Simulation summary

Within DD-r²SCAN, Zr-site Al complexed with O-site F in HfZrO$_4$ (Pc, no. 7) (ordered alloy, ground-state structure in each charge state) (remark: not checked against measurements) is found to have a relaxation volume in charge state 0 of -2.3 Å³, a slope of the defect formation energy versus biaxial strain in the (001) plane (tensile positive) for charge state 0 of 47 meV/% and a formation energy change per unit tensile strain under [100] uniaxial stress, defect charge 0 of -24 meV/%. an As dangling bond (backed by two Ga) with O in place of the As near the interface of Al2O3 on As-terminated GaAs(001) (interface 1 (Al$_2$O$_3$ on the upper As-terminated GaAs(001) face), 0.7 Å into the GaAs) was studied in r²SCAN (remark: one site in one model; one charge is only metastable; the carrier is trapped on other atoms nearby; the same calculation in HSE06 missed its lab check), where its energy of the +1/0 transition level relative to the valence-band edge of GaAs equals -0.26 eV. Be on Ga's site next to Ga on As's site in zinc-blende GaAs (F-43m) (charge -1, atom: As with 1 Be at 2.21 Å and 3 Ga at 2.46 to 2.47 Å, 2.2 Å from the defect) was studied in r²SCAN, where its QTAIM atomic charge of As in the ground state equals -1.03 e and its change in As Bader charge relative to the perfect crystal equals -0.36 e. The reaction SiH4(g) → SiH3* + H* (dissociative adsorption; SiH3 goes to the Ga atom and H to the Sb atom) at two bonded surface atoms (bare Ga and bare Sb) on clean (110)-oriented GaSb surface (1.58 nm² surface cell) was studied in RPBE//r²SCAN+rVV10 (remark: not checked against measurements), where its E$_{ads}$ before reaction (negative = bound) equals 0.12 eV, its reaction energy from separated reactants to product equals 0.70 eV and its energy of reaction from isolated reactants to product, at the best site identified equals 0.13 eV.